| formula | symmetry | method | result |
|---|---|---|---|
| LiGaAl2O2N2 | P-4m2 | a calculation of effective masses (r²SCAN on HSE06's structure, without spin-orbit coupling) | m*_DOS,e 0.36 m_0; hole density-of-states effective mass 9.69 m_0; mean hole effective mass mh* 1.30 m_0; closest approach in energy of the next band to the lowest conduction band in the vicinity of the CBM 1.12 eV; minimum directional electron effective mass 0.33 m_0; electron effective mass in the heaviest direction 0.43 m_0 |
| As1 Ge1 O7 Sb1 | P21 | r²SCAN+rVV10 | m*_DOS,e 0.43 m_0; hole density-of-states effective mass 9.60 m_0; closest approach in energy of the next band to the lowest conduction band in the vicinity of the CBM 2.24 eV; minimum directional electron effective mass 0.39 m_0; electron effective mass in the heaviest direction 0.48 m_0; magnitude of the exchange splitting of the conduction band edge 0.00 eV |